DFT results

Crystal & Space group & System & Functional & Result \\
\hline
Yb6Nb13C18 & R-3, rhombohedral & - & r2SCAN & bulk elastic modulus 217 GPa \\
CsMg4SbTe3 & P-3m1, trigonal & - & optB86b-vdW & formation energy per atom -0.80 eV per atom \\
ScRu2Ga & P4/mmm, tetragonal & (2 1 1) facet & r2SCAN & E_surf 2.02 J/m^2 \\
CuTh2N3 & Immm, orthorhombic & - & r2SCAN & density 10.70 g cm⁻³; energy relative to competing phases 110 meV/atom; cohesive energy 6.35 eV per atom; electronic DOS g(EF) 0.17 per eV per atom \\
Al3BO6 & Pnma & - & r2SCAN & calculated bandgap 6.49 eV \\
Pd9Zn3B & P-3m1, trigonal & - & r2SCAN & formation energy per atom -0.37 eV per atom \\
Sn3Se & Pmm2, orthorhombic & - & r2SCAN+rVV10 & formation energy per atom -0.16 eV per atom \\
NiAs-type RhTe & - & nonmagnetic calculation & r2SCAN+rVV10 & formation energy per atom -0.35 eV per atom \\
Mg5OsTe36O78 & P3, trigonal & - & r2SCAN & atomic volume 14.4 A^3/atom \\
GeAs & C2/m & - & r2SCAN & rigidity modulus 13 GPa; elastic modulus 31 GPa \\
LaOs2B2 & P6_222, hexagonal & - & r2SCAN+rVV10 & density 11.71 g cm⁻³; energy relative to competing phases 85 meV/atom; cohesive energy 7.21 eV per atom; electronic DOS g(EF) 0.57 per eV per atom \\
CrCoB & Pnma, orthorhombic & (1 0 2) facet & r2SCAN & WF 4.24 eV \\
KMg2(BF4)F4 & P2_1/m, monoclinic & - & r2SCAN & rigidity modulus 20 GPa; elastic modulus 51 GPa \\
Ac3CBi & Pnma, orthorhombic & - & r2SCAN & atomic volume 32.4 A^3/atom \\
Ni8PdPt3Ir4O32 & Pmmm, orthorhombic & (0 1 0) facet & r2SCAN & E_surf 0.68 J/m^2 \\
Hf16Ta2CdGa4C12Bi4 & P-3m1, trigonal & - & r2SCAN+rVV10 & density 11.99 g cm⁻³; energy relative to competing phases 25 meV/atom; cohesive energy 6.98 eV per atom; electronic DOS g(EF) 0.22 per eV per atom \\